Compound  System  Theory  Remark  Result
alpha-cristobalite SiO$_2$ (101) surface carrying 4.9 × 10¹⁴ single silanols/cm²  those unreacted O-H bonds that were held in place (5 per cell) around the step O-HfCl2(OH)* + H2O → O-HfCl(OH)2* + HCl (earlier: HfCl4 binds at O-H and loses Cl as HCl, then H2O replaces the grafted group's Cl with OH, releasing HCl), simulation cell of 1.6 nm²  finite-field PBEsol  not checked against measurements; the product may have lower forms; each bond is taken as a local mode  total IR intensity of their stretching modes after the reaction step (electric field normal to the surface) 221 km/mol
otherwise H-covered Si(110)  those unreacted Si-H bonds that were held in place (8 per cell) around the step SiH2Cl* → SiH* + HCl(g) (at two bonded surface atoms (Ge-SiH2Cl and Ge-H)), 1.3 nm² cell  finite-field PBEsol  not checked against measurements; each bond is taken as a local mode  total IR absorption intensity of these bonds' stretches in the step's initial state (E-field along the surface normal) 43 km/mol
hydroxylated ($\bar{1}$11) surface of monoclinic HfO$_2$ with 2.3 terminal OH/nm² and 2.3 bridging OH/nm²  those unreacted O-H bonds that were held in place (3 per cell) around the step O-H* + MoOCl4 → O-MoOCl3* + HCl, simulation cell of 1.3 nm²  finite-field PBEsol  not checked against measurements; other bonds also changed, which the equation doesn't show; each bond is taken as a local mode  total IR absorption intensity of these bonds' stretches in the step's initial state (E-field along the surface normal) 62 km/mol
(111) surface of MgO, hydroxylated with 13.1 bridging OH per nm²  those unreacted O-H bonds that were held in place (6 per cell) around the step O-H* + MoO2Cl2 → O-MoO2Cl* + HCl, simulation cell of 0.9 nm²  finite-field PBEsol  not checked against measurements; each bond is taken as a local mode  total IR absorption intensity of these bonds' stretches in the step's initial state (E-field along the surface normal) 14 km/mol
β-Si$_3$N$_4$(0001) with 6.0 NH$_2$/nm² and 6.0 NH/nm²  those unreacted N-H bonds that were held in place (16 per cell) around the step N-H* + Hf(NMe2)4 → N-Hf(NMe2)3* + HNMe2, simulation cell of 1.5 nm²  finite-field PBEsol  not checked against measurements; the product may have lower forms; each bond is taken as a local mode  total IR intensity of their stretching modes after the reaction step (electric field normal to the surface) 149 km/mol
zinc-blende ZnS(110), with one H2S for each top Zn, a third of them split into SH and H  those unreacted S-H bonds that were held in place (4 per cell) around the step S-H* + HfCl4 → S-HfCl3* + HCl, 1.2 nm² cell  finite-field PBEsol  not checked against measurements; each bond is taken as a local mode  total IR absorption intensity of these bonds' stretches in the step's initial state (E-field along the surface normal) 32 km/mol